Computed values

gas-phase abstraction Ni(dmap)2 + CH3 → Ni(CH3N(CH2)CH2CH(CH3)O)(dmap) + CH4, dmap: 1-dimethylamino-2-propoxide / r2SCAN-D4//ωB97X-D3(BJ) (remark: the same calculation in ωB97M-V missed its lab check on activation energies; spin-contaminated) / activation enthalpy at 298 K relative to the separated reactants on the doublet surface: 25.8 kJ mol⁻¹
amorphous Al2O3/amorphous InGaZn4O7 heterostructure, O atom (bonded to 2 Al at 1.78 to 1.81 Å and 1 Zn at 2.20 Å; 4.1 Å from the defect's centre; 0.6 Å into the amorphous Al2O3 from the interface) at an O vacancy with 2 N in place of 2 O beside it (charge +3; spin moment 1 μB; 1.3 Å into the amorphous Al2O3 from the interface) in a stack / r2SCAN ΔSCF on HSE06 geometries (remark: atoms' shifts narrowly missed their lab check; one small model of the interface; the mean of any spin-split line; includes a wider rearrangement of the stack; atoms move off their sites) / O 1s chemical shift from the average binding energy in the bulk-like region of the amorphous Al2O3 in the absence of the defect: 0.42 eV
cubic metallic silver (space group Fm-3m), substitutional Mn (Ag site) at the 1/2⟨110⟩ dislocation of edge character, Burgers vector 1/2⟨110⟩, line along ⟨112⟩, glide plane (111), one defect per 9.9 Å of line / RPBE on PBEsol geometries (remark: the same calculation in r2SCAN missed its lab check; only the best place tried, as it's hardly bound or is repelled) / E_b to the dislocation, positive if attractive: 0.00 eV
Rh(111) (clean surface), I atom (bonded to Ti, and to 3 Rh of the surface; one of 3 alike) of intact adsorbed TiI4, coverage 1.01 per nm² / r2SCAN ΔSCF on r2SCAN+rVV10 geometries (remark: not checked against measurements; partly dissociated, with a bond stretched by over 18%; at best metastable, as a reacted form is lower) / core-level I 3d5/2 binding-energy shift (relative to I bonded to Ti in gaseous titanium tetraiodide, after adding the adsorbate-free surface's work function): -1.11 eV / initial-state part of the I 3d5/2 shift (relative to I bonded to Ti in gaseous titanium tetraiodide, after adding the adsorbate-free surface's work function): 1.36 eV / final-state (screening) part of the I 3d5/2 shift (relative to I bonded to Ti in gaseous titanium tetraiodide, after adding the adsorbate-free surface's work function): -2.47 eV
breaking of the Si–N bond in the SiCN model compound Si(CH3)(NH2)2-NHSiH3 by HF combined with HCl under aqueous conditions, 3 further explicit waters, etchant at 1 mol/L, its parts already together, associative path / r2SCAN-D4/SMD//B3LYP-D4 (remark: this method missed its lab check; in ωB97M-V/SMD it lies below a neighboring minimum, so is no barrier from that side) / free energy at 25 °C of the second activated complex (2 hydrogen transfers) relative to the sum of the individual reactant free energies: -60.5 kJ mol⁻¹ / Gibbs free energy change at 25 °C from the isolated reactants to the third transition state (transfer of hydrogen): -57.6 kJ mol⁻¹
Al,Gd-codoped polar orthorhombic (Pca2_1) Hf0.5Zr0.5O2 with Al on 6.25% and Gd on 6.25% of the cation sites and compensating vacancies on 3.12% of the O sites, stress-free, one quasi-random Hf14Zr14Al2Gd2O62 cell, uniform polarization reversal with oxygen crossing the cation planes, through Pbcm / r2SCAN+rVV10 (remark: 4f levels left out) / transition-state cell volume normalised by the number of cation sites: 32.72 Å^3 / computed VBM–CBM gap (at the transition state): 3.55 eV
amorphous InGaZnO4 slab bearing 6.9 OH per square nanometer of surface, band of the Si-H stretch of SiH2 bonded to N and O (the lower in wavenumber of 2 such; one mode per cell) at the reacting site before the step O-H* + O-SiH2(NHtBu)* → (O)2SiH2* + tBuNH2 (earlier: SiH2(NHtBu)2 binds at O-H and loses NHtBu as tBuNH2), 1.2 nm² cell / DFT (PBEsol) (remark: such values missed their lab check in r2SCAN+rVV10; one small patch, and a learned potential made the glass) / ω_harm: 2106 cm-1
hexagonal Ta5N6 (space group P6_3/mcm), tantalum-site rhodium, the lowest of the inequivalent sites / PBEsol on r2SCAN geometries (remark: not checked against measurements) / heat of solution of rhodium (references: bulk Rh and bulk Ta): 3.68 eV
gaseous Ge(hmds)2, name: bis(bis(trimethylsilyl)amido)germanium / binary-encounter-Bethe (BEB) theory on Hartree-Fock orbitals with an ωB97M-V threshold (remark: not checked against measurements) / electron energy at the peak of the ionisation cross section: 72 eV
adjacent substitutional rhenium (on the molybdenum site) and oxygen (on the selenium site) in free-standing monolayer 2H-MoSe2 / rev-vdW-DF2 (remark: not checked against measurements) / formation energy when neutral (from hcp Re, O2 gas, bcc Mo and solid Se): 0.30 eV
amorphous SiO2 bearing 4.1 OH groups per square nanometer, intact adsorbed SiMe2Cl2, coverage 0.69 per nm² / r2SCAN on r2SCAN+rVV10 geometries (remark: one small patch, and a learned potential made the glass; the surface is metastable, as it has a lower form) / change in the vacuum energy level from the adsorbate-free to the adsorbate-covered surface: -0.05 eV
α-Al2O3 (space group R-3c), Ca on Al's site next to Si on Al's site, charge -1, spin 1/2, about C1 symmetry, nucleus: Si with 3 O at 1.67 to 1.75 Å, part of the defect and with the most spin / r2SCAN on HSE06 geometries (remark: this charge is never the stable one; the isotropic part lacks core polarization) / ²⁹Si isotropic hyperfine coupling constant: -2453 MHz / silicon-29 dipolar hyperfine coupling constant (A∥ − A_iso)/2: -48.1 MHz